According to r2SCAN, Th6Mn23 in Fm-3m, cubic has a formation energy of -0.04 eV per atom.
According to r²SCAN+U, Ca2FeTa2O8 in C2/c, monoclinic has a formation energy of -3.02 eV per atom.
At the r2SCAN level, Cu2Se3 in Fdd2, orthorhombic shows a formation energy of -0.06 eV per atom.
At the r2SCAN level, Sc4Co3Au in P4/mmm, tetragonal shows a formation energy of -0.45 eV per atom.
At the r2SCAN level, Pd4InBi in C2/m, monoclinic shows a formation energy of -0.35 eV per atom.
At the r2SCAN level, CuAu2GeSe4 in I-4 shows a formation energy of -0.12 eV per atom.
According to r2SCAN, Ba8InGe2 in C2/m has a formation energy of -0.42 eV per atom.
According to r2SCAN, SrSn2 in P-3m1, trigonal has a formation energy of -0.59 eV per atom.
At the r²SCAN+U level, SrMnAsO6 in P312 shows a formation energy of -1.96 eV per atom.
According to r²SCAN+U, LaU2O7 in P21/m, monoclinic has a formation energy of -3.48 eV per atom.
According to r2SCAN, Y2CuAl in Fm-3m has a formation energy of -0.31 eV per atom.
According to r2SCAN, Sc3AgN in I4/mcm, tetragonal has a formation energy of -1.02 eV per atom.
At the r2SCAN level, CrAu6Ga in Fmmm shows a formation energy of -0.06 eV per atom.
According to r2SCAN, Ca2RuN3 in Cmce, orthorhombic has a formation energy of -0.57 eV per atom.
At the r²SCAN+rVV10 level, Zn3SnSb3 in R-3, rhombohedral shows a formation energy of 0.04 eV per atom.
According to r2SCAN, GaRhMoO6 in P42nm, tetragonal has a formation energy of -1.71 eV per atom.
At the r2SCAN level, ZrCu in Pnma, orthorhombic shows a formation energy of -0.15 eV per atom.
At the r2SCAN level, HfFe in Pm-3m, cubic shows a formation energy of -0.13 eV per atom.
According to r²SCAN+rVV10, Rb4MnAs2S8 in P-1, triclinic has a formation energy of -0.93 eV per atom.
According to r2SCAN, Nb2V2Mo3 in C2/m has a formation energy of -0.07 eV per atom.
At the r2SCAN level, K5PoO6 in C2/m shows a formation energy of -1.32 eV per atom.
According to r2SCAN, ScCrCo2Sb2 in Pmn21, orthorhombic has a formation energy of -0.33 eV per atom.
According to r²SCAN+rVV10, Ta3S8Br6 in P-1, triclinic has a formation energy of -0.84 eV per atom.
At the r²SCAN+U level, Rb2Ni3InF12 in R-3m, rhombohedral shows a formation energy of -2.53 eV per atom.